Simulation summary

Task: estimate the DFT (PBEsol) result for Ba2BiTaO6 in R-3.
Answer: energy difference ΔE with respect to the Pmm2 phase -128.1 meV per atom